Compound & Case & Functional & W-Br distance (breaking bond) [Å] & W-Br Mayer bond order (breaking bond) & Ge-H distance (breaking bond) [Å] & Ge-H Mayer bond order (breaking bond) & W-H distance (forming bond) [Å] & W-H Mayer bond order (forming bond) \\
\hline
WBr₅ + GeH₄ → WHBr₄ + GeH₃Br ligand-exchange transition state in the gas phase & reaction path with spin multiplicity 2 & ωB97X-D3(BJ) & 2.62 & 0.65 & 1.84 & 0.29 & 1.75 & 0.58 \\